{"compound": "monoclinic HfO2", "space_group": "P21/c, monoclinic", "system": "Nb–Ba complex (Nb_Hf–Ba_Hf), charge -2, spin 1/2, about C1 symmetry, nucleus: Hf with 7 O at 2.05 to 2.25 Å, 3.49 Å from the atom with the most spin", "method": "PBEsol on HSE06 geometries", "remark": "hardly checked against measurements for such a metal; the isotropic part lacks core polarization", "Hf-177 isotropic HFCC [MHz]": 7.29, "axial part (A∥ − A_iso)/2 of the ¹⁷⁷Hf hyperfine tensor [MHz]": 0.27}